At the r2SCAN with HSE06 band edges level, an Al-on-Ge antisite defect (Al_Ge) in CuAlGeS4 (I-4) (in the growth that favours it most) (remark: further charges may be stable) shows a defect formation energy at mid-gap of -0.04 eV. At the r2SCAN with HSE06 band edges level, a Zn-on-Ba antisite defect (Zn_Ba) in BaZn2(PO4)2 (P21/c) (in the growth that favours it most) shows a defect formation energy at mid-gap of 1.39 eV.